Task: estimate the MS-PBEl result for CeZrS₄ (cerium zirconium sulfide) (P4/mmm) (superlattice, 1/1 stacking).
Answer: median energy of the optical transitions 2.794 eV

Task: estimate the LDA result for BaMg₂Sb₂ (barium magnesium antimonide) (I4/mmm).
Answer: median energy of the optical transitions 2.835 eV

Task: estimate the r²SCAN result for AuO (C2/m).
Answer: median energy of the optical transitions 2.080 eV

Task: estimate the HSE result for post-perovskite MgGeO3 (Cmcm).
Answer: median energy of the optical transitions 12.88 eV

Task: estimate the HSE06+BSE result for LuKF₄ (lutetium potassium fluoride) (P4/mmm).
Answer: median energy of the optical transitions 11.78 eV

Task: estimate the CAM-B3LYP result for Al₂SeSBrCl (Pm) (superlattice, 1/1 stacking).
Answer: median energy of the optical transitions 11.69 eV

Q: What does GW (G0W0 from HSE06) give for InN (indium nitride) (P4₂/mnm)?
A: The median energy of the optical transitions is 5.244 eV.

Task: estimate the mTASK result for K₆OS₂ (P3̄m1).
Answer: median energy of the optical transitions 10.60 eV

Q: What does SCAN give for ScInN₂ (scandium indium nitride) (Cmmm) (superlattice, 1/1 stacking)?
A: The median energy of the optical transitions is 6.014 eV.

Task: estimate the GGA-PBEsol result for Zr₂HfGeO₈ (I4̄) (superlattice, 1/1 stacking).
Answer: median energy of the optical transitions 8.410 eV

Q: What does HSE give for Tl₂Ag₂SeS (P2₁/m) (superlattice, 2/2 stacking)?
A: The median energy of the optical transitions is 4.091 eV.

Q: What does HSE12s give for CuAgSc₂S₄ (copper silver scandium sulfide) (I4̄) (superlattice, 1/1 stacking)?
A: The median energy of the optical transitions is 6.101 eV.

Task: estimate the LAK result for ZnSiO₃ (R3c).
Answer: median energy of the optical transitions 12.94 eV

Task: estimate the SOGGA result for cubic CaTiO₃ (Pm3̄m).
Answer: median energy of the optical transitions 5.702 eV

Task: estimate the TASK result for delafossite CuAlO₂ (R3̄m).
Answer: median energy of the optical transitions 5.620 eV

Task: estimate the GW (G0W0 from HSE06) result for GeS2 (P42/nmc).
Answer: median energy of the optical transitions 7.965 eV